First-principles data

[r2SCAN] ScMgPt in #62: E_f = -0.95 eV per atom
[r2SCANh] Na2LiScO2(N3)2 in Cm: E_f = -1.10 eV per atom
[r2SCAN+U] low-temperature 2H-barium manganite: E_f = -2.54 eV per atom
[r2SCAN] Os3Ir2Cu3 in #160: E_f = 0.04 eV per atom
[r2SCAN] RbGdF4 in #123: E_f = -3.92 eV per atom
[r2SCAN+U] GaCrVO4 in Imma: E_f = -2.28 eV per atom
[r2SCAN] ZrMo2O8 (zirconium molybdate) in #164: E_f = -2.53 eV per atom
[r2SCAN+U] HeCoF3 in P-6: E_f = -1.67 eV per atom
[r2SCAN] KBaBi in #129: E_f = -0.81 eV per atom
[r2SCAN] CaAuGa in #62: E_f = -0.77 eV per atom
[r2SCAN+rVV10] ordered Cs0.25Rb0.75Cl in #166: E_f = -2.28 eV per atom
[HSE06] LiYTeS in #160: E_f = -1.75 eV per atom
[r2SCAN] Ce2HfB6C3 in #191: E_f = -0.66 eV per atom
[r2SCAN+U] CeScO3 in Pnma: E_f = -3.90 eV per atom
[r2SCAN+U] 6H perovskite Ba3Fe2TeO9: E_f = -2.29 eV per atom
[r2SCAN] CuMnCrO4 in #74: E_f = -1.87 eV per atom
[r2SCAN] TiMn3Co4 in #229: E_f = -0.28 eV per atom
[r2SCAN] Nb2ReAu2 in #139: E_f = -0.16 eV per atom
[r2SCAN+rVV10] AcPtBi in #216: E_f = -1.05 eV per atom
[r2SCAN] KBaTe4 in #97: E_f = -1.04 eV per atom
[r2SCAN] C15 NaPt2: E_f = -0.44 eV per atom
[r2SCAN] LiBaZr2F11 in #12: E_f = -3.94 eV per atom
[r2SCAN] Sr2NiNbO6 in #87: E_f = -2.68 eV per atom
[r2SCAN+rVV10] PbCdO3 in R-3: E_f = -1.18 eV per atom